First-principles data

[r²SCAN] intermetallic LiMgNiSn (F4̄3m, #216): density = 5.65 g/cm³, energy above competing phases = -19 meV/atom, cohesive energy = 3.14 eV/atom, states at Fermi level = 0.32 per eV per atom
[r²SCAN] cesium copper oxide Cs₃CuO₃ (P6̄2m, #189): density = 4.88 g/cm³, energy above competing phases = 41 meV/atom, cohesive energy = 3.18 eV/atom
[r²SCAN] LaCoSiH (P4/nmm): density = 5.96 g/cm³, energy above competing phases = -14 meV/atom, cohesive energy = 4.61 eV/atom, states at Fermi level = 0.48 per eV per atom
[r²SCAN+U] MnGeF₈ (Imm2, #44): density = 4.13 g/cm³, energy above competing phases = 24 meV/atom
[r²SCAN+rVV10] RbGaSnTe4 (I222): density = 4.82 g/cm³, energy above competing phases = 10 meV/atom, cohesive energy = 3.04 eV/atom
[r²SCAN] lithium tin sulfide Li₄SnS₃ (Pmmn, #59): density = 2.73 g/cm³, energy above competing phases = 80 meV/atom, cohesive energy = 3.48 eV/atom
[PBE] lanthanum magnesium nickel oxide La₂MgNiO₆ (P2₁/c, #14): density = 6.44 g/cm³, energy above competing phases = -44 meV/atom, cohesive energy = 5.86 eV/atom
[r²SCAN] NiVO3 (P-1): density = 5.40 g/cm³
[r²SCAN] LaLuSe2 (R-3m): density = 7.79 g/cm³, cohesive energy = 5.36 eV/atom, states at Fermi level = 0.44 per eV per atom
[r²SCAN] ytterbium platinum germanide Yb₂PtGe₆ (Amm2, #38): density = 8.94 g/cm³, energy above competing phases = 102 meV/atom, cohesive energy = 4.14 eV/atom, states at Fermi level = 0.62 per eV per atom
[r²SCAN] magnesium manganese germanide MgMn₆Ge₆ (P6/mmm, #191): density = 7.06 g/cm³, energy above competing phases = 57 meV/atom, cohesive energy = 3.54 eV/atom, states at Fermi level = 0.37 per eV per atom
[r²SCAN] Mn₃NTe (Pm3̄m, #221): density = 6.73 g/cm³, energy above competing phases = 214 meV/atom, cohesive energy = 3.67 eV/atom, states at Fermi level = 0.58 per eV per atom
[PBE] intermetallic ScVCo₄Be₂ (R3̄m, #166): density = 6.55 g/cm³, energy above competing phases = 46 meV/atom, cohesive energy = 4.90 eV/atom, states at Fermi level = 0.18 per eV per atom
[r²SCAN] M'-lutetium tantalate (P2/c, #13): density = 9.77 g/cm³, energy above competing phases = -64 meV/atom, cohesive energy = 7.47 eV/atom [measured: LuTaO4 (phase not stated): density = 9.75 g/cm³]
[PBE] SrCaNH (F4̄3m, #216): density = 3.29 g/cm³, energy above competing phases = 14 meV/atom, cohesive energy = 3.45 eV/atom
[PBE] intermetallic ScNiSn (Pnma, #62): density = 6.71 g/cm³, energy above competing phases = 11 meV/atom, cohesive energy = 4.64 eV/atom, states at Fermi level = 0.50 per eV per atom